PBEsol run on monoclinic Hg2Mg3Se3Te2 (Cm, #8) finished: mean distance from the Mg site to its 4 nearest neighbours = 2.653 Å
PBEsol run on monoclinic ZnMg3SeTe3 (Cm, #8) finished: mean distance from the Mg site to its 4 nearest neighbours = 2.726 Å
r2SCAN run on monoclinic MgCdSSe (Cm, #8) finished: mean distance from the Mg site to its 4 nearest neighbours = 2.515 Å
PBEsol run on monoclinic ZnMgSeTe (Cc, #9) finished: mean distance from the Mg site to its 4 nearest neighbours = 2.677 Å